## La3CoAl3Si2(10-10) slab (space group P-62m), film 18.4 angstroms in thickness
HSE06 results
calculated E_gap: 0.00 eV

## La2Ir, thin (10-10)-oriented layer, ~11 Å thick
HSE06 results
calculated E_gap: 0.00 eV

## WGe2(001) slab (space group Pnma), film 4.3 angstroms in thickness
PBEsol results
calculated E_gap: 0.00 eV

## NbTe4(100) slab (space group P4/mcc), film 13.0 angstroms in thickness
PBEsol results
calculated E_gap: 0.00 eV
expt.: bulk NbTe4 (P4/mcc): band gap = 0 eV (metallic, no gap)

## CaPb4S5 (space group Immm)
LDA results
calculated E_gap: 0.77 eV

## PtNiGa (space group C2/m), (110) surface, 10.2 Å film
HSE06 results
calculated E_gap: 0.00 eV

## CsHfTe2 (space group R3m)
r²SCAN results
calculated E_gap: 0.00 eV

## RhCo4Pt3(010) slab (space group C2/m), film 6.6 angstroms in thickness
PBEsol results
calculated E_gap: 0.00 eV